Simulation summary

According to DFT-HSE06, tetragonal As₂BaBe₂ (I4/mmm) has a calculated direct gap E_g^dir of 0.81 eV.
At the r2SCAN+rVV10 level, trigonal BiInTe₃ (P3m1) shows a calculated direct gap E_g^dir of 1.31 eV.
According to DFT-HSE06, monoclinic AsBe₂CaP (P2/m) has a calculated direct gap E_g^dir of 1.27 eV.
According to DFT-PBE, rhombohedral O₃PbZr (R3c) has a calculated direct gap E_g^dir of 3.06 eV.